DFT results

Ga2PAs in Cm; DFT-r2SCAN (remark: without LO-TO splitting); highest Γ-point phonon frequency: 369 cm^-1
SnPbSeTe in P4/nmm; r2SCAN+rVV10; mean atomic volume: 30.4 Å³ per atom